DFT results

Formula; Space group; Case; Functional; Remark; Result
SnSiCS; -; 2D form; DFT-PBEsol; doubtful; IP 4.43 eV
Al2GeI2; -; 2D form; LDA (VWN); -; density of states within about 0.2 eV of the Fermi energy 0.218 states/eV per atom
Ge2SiCAs4O2; P1; 1/1 superlattice; MACE-MPA-0 (machine-learned potential); -; bulk modulus 31 GPa
SnZnSe2; -; sheet, two layers, parallel, Se over a hollow; DFT (LDA); -; calculated band gap Eg 0.42 eV
AgPt; Pmmn; 4 + 4 superlattice; EAM (force field); -; volume 15.8 Å^3/atom
WSeTe; -; 2D form, 2L, θ = 0°, Te-over-hollow registry; r²SCAN+rVV10; doubtful; electron affinity 4.52 eV
RuPd; R-3m; 1/1 superlattice; DFT-r2SCAN; -; ρλ along the c-axis 4.530 10⁻¹⁶ Ω m²
NbWRe2P4; Pmm2; 2/2 superlattice; revPBE; doubtful: it includes the strain energy of another functional's geometry; enthalpy of formation -0.39 eV atom⁻¹
HfTiSe2TeS; P3m1; 1/1 superlattice; r²SCAN+D3(BJ); -; "density 6.218 g/cm³; average nearest-neighbour interatomic distance 2.596 Å; a 3.666 Å; c lattice constant 12.48 Å; mean nearest-neighbour (NN) distance of tellurium for a coordination number of 3 2.787 Å; mean nearest-neighbour (NN) distance of sulfur for a coordination number of 3 2.532 Å"
Bi2Te2Se; -; sheet, two layers, turned 180°, Te over Te; PBE+D3; -; electron affinity 4.52 eV
Re4S2Se5Te; P3m1; -; MS2; doubtful: it includes the strain energy of another functional's geometry; enthalpy of formation -0.06 eV atom⁻¹
BaP2; P6/mmm; -; PBE+SOC; -; density of states within about 0.4 eV of the Fermi energy 0.447 states/eV per atom
IrO2; -; 2D form; r²SCAN+D3(BJ); -; "a 3.124 Å; average nearest-neighbour interatomic distance 2.019 Å; z_max − z_min of the atomic positions 1.813 Å"
MoTe2; -; 2D form, bilayer, 180° twist, Te above a hollow site; DFT-r2SCAN; -; IP 5.00 eV
TaWS2Se2; Pm; -; r²SCAN+D3(BJ); -; density of states within about 0.4 eV of the Fermi energy 0.382 states/eV per atom
ordered Sn0.125Ge0.125Si0.75; P3m1; 3/3 superlattice; GFN1-xTB (tight binding); -; volume 23.3 Å^3/atom
SnMgSiGeN4; Cm; 1/1 superlattice; DFT (LDA); -; calculated band gap Eg 0.93 eV
NbCr2RuC2; P4mm; -; DFT-PBE; -; "density 7.909 g/cm³; average nearest-neighbour interatomic distance 1.980 Å; a 3.088 Å; c lattice constant 7.087 Å; nearest-neighbor distance averaged over C atoms 1.895 Å"
HfZrS2Se2; Pm; -; DFT (LDA); -; calculated band gap Eg 0.28 eV
KLaHfTiO6; Pmm2; 2 + 2 superlattice; optB88-vdW; -; enthalpy of formation -3.64 eV atom⁻¹
YTaSiGe; Pc; 2/2 superlattice; DFT-r2SCAN; -; "density 8.374 g/cm³; average nearest-neighbour interatomic distance 2.606 Å; a 7.739 Å; b 5.375 Å; c lattice constant 7.066 Å; β angle of the conventional unit cell 90.03 degrees"
SbAsSSeI2; P21; 2/2 superlattice; PBE+D3(BJ); doubtful; reciprocal of the direction-averaged inverse hole effective mass 0.544 m_0
LaAg2; P6/mmm; -; DFT-r2SCAN; -; "density 7.944 g/cm³; average nearest-neighbour interatomic distance 2.959 Å; a 4.799 Å; c lattice constant 3.717 Å; mean nearest-neighbour (NN) distance of lanthanum for a coordination number of 14 3.391 Å"
SbAsS2I2; P21/m; 4 + 4 superlattice; GLLB-SC; doubtful; reciprocal of the direction-averaged inverse hole effective mass 0.668 m_0
LaCeCu2Sn2; P-6m2; 2 + 2 superlattice; DFT-PBEsol; -; volume 23.1 Å^3/atom
MgCdZn2S3Te; Pmm2; 2 + 2 superlattice; HSE06@PBE; doubtful: differences from other cells or methods may come from unequal k-meshes, smearings or other settings; calculated band gap Eg 1.29 eV
NbSeTe; -; 2D form, bilayer, 180° twist, Se above a hollow site; DFT (LDA); doubtful; work function φ 5.25 eV
CoAg; P-6m2; -; DFT-PBEsol; -; volume 13.9 Å^3/atom
Mg2ZnCdTe4; P-4m2; 1/1 superlattice; mBJ; -; CBM effective mass 0.21 m_0
Na4SiGeO6; Cm; 1/1 superlattice; DFT (LDA); -; volume 12.8 Å^3/atom
HfZrSn2O8; P21; 2/2 superlattice; SevenNet-0 (machine-learned potential); -; bulk modulus 179 GPa
Cs2CdPbF6; Fm-3m; 1/1 superlattice; DFT-PBEsol; -; CBM effective mass 0.66 m_0